Formula & Space group & Method & Result \\
\hline
SrHgGeS4 & Ama2 & r²SCAN+rVV10 & field gradient Vzz (Sr) -3.35 ×10²¹ V/m²; field gradient's asymmetry (Sr) 0.70; quadrupole coupling size (Sr) 24.7 MHz; highest NQR line (Sr) 3.95 MHz; field gradient Vzz (Ge) -3.53 ×10²¹ V/m²; field gradient's asymmetry (Ge) 0.77 \\
As1 Fr3 Tl1 & Cmcm & r²SCAN+rVV10 & field gradient Vzz (Tl) -35.8 ×10²¹ V/m²; field gradient's asymmetry (Tl) 0.34; field gradient Vzz (As) 12.0 ×10²¹ V/m²; field gradient's asymmetry (As) 0.09; quadrupole coupling size (As) 90.3 MHz; highest NQR line (As) 45.2 MHz \\
LiInSe2 & Pna21 & r²SCAN+rVV10 & field gradient Vzz (Li) 0.014 ×10²¹ V/m²; field gradient's asymmetry (Li) 0.49; quadrupole coupling size (Li) 0.013 MHz; highest NQR line (Li) 0.007 MHz; field gradient Vzz (In) -0.64 ×10²¹ V/m²; field gradient's asymmetry (In) 0.71 \\
Ag2 Al1 Bi1 Se4 & Pmn2_1 & r²SCAN+rVV10 & field gradient Vzz (Al) 0.87 ×10²¹ V/m²; field gradient's asymmetry (Al) 0.63; quadrupole coupling size (Al) 3.07 MHz; highest NQR line (Al) 0.865 MHz \\
Nb3GeC & Cmcm & r²SCAN & field gradient Vzz (Ge) -2.16 ×10²¹ V/m²; field gradient's asymmetry (Ge) 0.71; quadrupole coupling size (Ge) 10.3 MHz; highest NQR line (Ge) 1.64 MHz; field gradient Vzz (C) -0.84 ×10²¹ V/m²; field gradient's asymmetry (C) 0.56 \\
Mg14 Y1 Zr1 & P-6m2 & r²SCAN & field gradient Vzz (Y) 5.90 ×10²¹ V/m²; field gradient's asymmetry (Y) 0.00; field gradient Vzz (Zr) 4.63 ×10²¹ V/m²; field gradient's asymmetry (Zr) 0.00; quadrupole coupling size (Zr) 19.7 MHz; highest NQR line (Zr) 5.91 MHz \\
Ca2TaWO6 & P21/c & r²SCAN+U & field gradient Vzz (Ca) -2.33 ×10²¹ V/m²; field gradient's asymmetry (Ca) 0.34; quadrupole coupling size (Ca) 2.30 MHz; highest NQR line (Ca) 0.486 MHz; field gradient Vzz (Ta) -4.75 ×10²¹ V/m²; field gradient's asymmetry (Ta) 0.88 \\
β-AgBiSe2 & - & r²SCAN & field gradient Vzz (Ag) 0.74 ×10²¹ V/m²; field gradient's asymmetry (Ag) 0.00; field gradient Vzz (Bi) 0.97 ×10²¹ V/m²; field gradient's asymmetry (Bi) 0.00; quadrupole coupling size (Bi) 9.86 MHz; highest NQR line (Bi) 1.64 MHz \\
C10H8N12O2Zn2 & C2/c & r²SCAN+rVV10 & field gradient Vzz (Zn) 4.77 ×10²¹ V/m²; field gradient's asymmetry (Zn) 0.54; quadrupole coupling size (Zn) 14.1 MHz; highest NQR line (Zn) 4.01 MHz; field gradient Vzz (O) 13.5 ×10²¹ V/m²; field gradient's asymmetry (O) 0.87 \\
Ba2 Ge1 O1 Zn1 & P2_1/m & r²SCAN+rVV10 & field gradient Vzz (Zn) 12.7 ×10²¹ V/m²; field gradient's asymmetry (Zn) 0.30; quadrupole coupling size (Zn) 37.4 MHz; highest NQR line (Zn) 11.0 MHz; field gradient Vzz (Ge) -2.74 ×10²¹ V/m²; field gradient's asymmetry (Ge) 0.93 \\
SnSb & Cmcm & r²SCAN+rVV10 & field gradient Vzz (Sn) 6.04 ×10²¹ V/m²; field gradient's asymmetry (Sn) 0.62; field gradient Vzz (Sb) 14.3 ×10²¹ V/m²; field gradient's asymmetry (Sb) 0.82; quadrupole coupling size (Sb) 187 MHz; highest NQR line (Sb) 51.0 MHz \\
Ag1 Ir3 Sb4 Sr2 & P-4m2 & r²SCAN & field gradient Vzz (Sr) -1.55 ×10²¹ V/m²; field gradient's asymmetry (Sr) 0.31; quadrupole coupling size (Sr) 11.4 MHz; highest NQR line (Sr) 1.89 MHz; field gradient Vzz (Ag) 2.18 ×10²¹ V/m²; field gradient's asymmetry (Ag) 0.00 \\
BaIr2In2 & I4/mmm & r²SCAN & field gradient Vzz (Ba) 10.8 ×10²¹ V/m²; field gradient's asymmetry (Ba) 0.00; quadrupole coupling size (Ba) 61.8 MHz; highest NQR line (Ba) 30.9 MHz; field gradient Vzz (In) -0.89 ×10²¹ V/m²; field gradient's asymmetry (In) 0.00 \\
P2 Rh2 Sr1 & I4/mmm & r²SCAN & field gradient Vzz (Sr) -2.04 ×10²¹ V/m²; field gradient's asymmetry (Sr) 0.00; quadrupole coupling size (Sr) 15.0 MHz; highest NQR line (Sr) 2.51 MHz; field gradient Vzz (Rh) 0.53 ×10²¹ V/m²; field gradient's asymmetry (Rh) 0.00 \\
C3H4KN7O & P2_1 & r²SCAN+rVV10 & field gradient Vzz (K) 1.81 ×10²¹ V/m²; field gradient's asymmetry (K) 0.55; quadrupole coupling size (K) 2.64 MHz; highest NQR line (K) 1.38 MHz; field gradient Vzz (O) -13.2 ×10²¹ V/m²; field gradient's asymmetry (O) 0.88 \\
Bi1 F6 Ga1 & R-3 & r²SCAN & field gradient Vzz (Bi) -3.23 ×10²¹ V/m²; field gradient's asymmetry (Bi) 0.00; quadrupole coupling size (Bi) 32.9 MHz; highest NQR line (Bi) 5.49 MHz; field gradient Vzz (Ga) -0.56 ×10²¹ V/m²; field gradient's asymmetry (Ga) 0.00 \\
Ag2 In3 Sr2 & C2/m & r²SCAN & field gradient Vzz (Sr) -3.00 ×10²¹ V/m²; field gradient's asymmetry (Sr) 0.91; quadrupole coupling size (Sr) 22.1 MHz; highest NQR line (Sr) 3.43 MHz; field gradient Vzz (Ag) 6.62 ×10²¹ V/m²; field gradient's asymmetry (Ag) 0.25 \\
Ge1 La3 Pt8 & R3m & r²SCAN & field gradient Vzz (Ge) -5.79 ×10²¹ V/m²; field gradient's asymmetry (Ge) 0.00; quadrupole coupling size (Ge) 27.5 MHz; highest NQR line (Ge) 4.58 MHz \\
CsAgCeCl6 & P-31c & r²SCAN+rVV10 & field gradient Vzz (Cs) -6.66 ×10²¹ V/m²; field gradient's asymmetry (Cs) 0.00; quadrupole coupling size (Cs) 0.552 MHz; highest NQR line (Cs) 0.118 MHz; field gradient Vzz (Ag) 0.80 ×10²¹ V/m²; field gradient's asymmetry (Ag) 0.00 \\
C13H17NO2Se & P-1 & r²SCAN+rVV10 & field gradient Vzz (N) -6.34 ×10²¹ V/m²; field gradient's asymmetry (N) 0.35; quadrupole coupling size (N) 3.13 MHz; highest NQR line (N) 2.63 MHz; field gradient Vzz (Se) -45.5 ×10²¹ V/m²; field gradient's asymmetry (Se) 1 \\
Ca2LaPt2 & P21/m & r²SCAN & field gradient Vzz (La) 4.57 ×10²¹ V/m²; field gradient's asymmetry (La) 0.32; quadrupole coupling size (La) 22.8 MHz; highest NQR line (La) 4.83 MHz \\
Cu2 Mn1 Se4 & Imma & r²SCAN & field gradient Vzz (Mn) 0.94 ×10²¹ V/m²; field gradient's asymmetry (Mn) 0.09; quadrupole coupling size (Mn) 7.50 MHz; highest NQR line (Mn) 2.25 MHz \\
C5H4N4O & C2/c & r²SCAN+rVV10 & field gradient Vzz (O) 25.8 ×10²¹ V/m²; field gradient's asymmetry (O) 0.57; quadrupole coupling size (O) 16.0 MHz; highest NQR line (O) 4.54 MHz \\
Ir1 La8 S3 Se4 & R-3m & r²SCAN+rVV10 & field gradient Vzz (S) -1.16 ×10²¹ V/m²; field gradient's asymmetry (S) 0.49; quadrupole coupling size (S) 1.94 MHz; highest NQR line (S) 1.01 MHz \\
CuMgSi2O6 & C2/c & r²SCAN+U & field gradient Vzz (Cu) 23.6 ×10²¹ V/m²; field gradient's asymmetry (Cu) 0.19; quadrupole coupling size (Cu) 126 MHz; highest NQR line (Cu) 63.2 MHz; field gradient Vzz (Mg) -3.63 ×10²¹ V/m²; field gradient's asymmetry (Mg) 0.08 \\
Ag1 Nb2 Te4 & Pm & r²SCAN+rVV10 & field gradient Vzz (Ag) -7.83 ×10²¹ V/m²; field gradient's asymmetry (Ag) 0.17 \\
RbYMgBr6 & P-31c & r²SCAN+rVV10 & field gradient Vzz (Rb) -1.51 ×10²¹ V/m²; field gradient's asymmetry (Rb) 0.00; quadrupole coupling size (Rb) 4.87 MHz; highest NQR line (Rb) 2.43 MHz; field gradient Vzz (Y) 0.45 ×10²¹ V/m²; field gradient's asymmetry (Y) 0.00 \\
H14 O2 Sr9 & P-3 & r²SCAN & field gradient Vzz (O) 0.23 ×10²¹ V/m²; field gradient's asymmetry (O) 0.00; quadrupole coupling size (O) 0.143 MHz; highest NQR line (O) 0.043 MHz \\
Ag2 Cl5 Y1 & C2/c & r²SCAN+rVV10 & field gradient Vzz (Ag) 3.12 ×10²¹ V/m²; field gradient's asymmetry (Ag) 0.98; field gradient Vzz (Y) 4.66 ×10²¹ V/m²; field gradient's asymmetry (Y) 0.84 \\
Nb2V3Mo6 & C2/m & r²SCAN & field gradient Vzz (Nb) 2.06 ×10²¹ V/m²; field gradient's asymmetry (Nb) 0.17; quadrupole coupling size (Nb) 15.9 MHz; highest NQR line (Nb) 2.64 MHz \\
Sn2 Ti8 V1 & Immm & r²SCAN & field gradient Vzz (V) -5.90 ×10²¹ V/m²; field gradient's asymmetry (V) 0.93; quadrupole coupling size (V) 7.41 MHz; highest NQR line (V) 1.44 MHz; field gradient Vzz (Sn) 5.04 ×10²¹ V/m²; field gradient's asymmetry (Sn) 0.77 \\
Ba4 Cu1 Pt2 Zn1 & P-6m2 & r²SCAN+rVV10 & field gradient Vzz (Cu) 7.61 ×10²¹ V/m²; field gradient's asymmetry (Cu) 0.00; quadrupole coupling size (Cu) 40.5 MHz; highest NQR line (Cu) 20.2 MHz; field gradient Vzz (Zn) 8.76 ×10²¹ V/m²; field gradient's asymmetry (Zn) 0.00 \\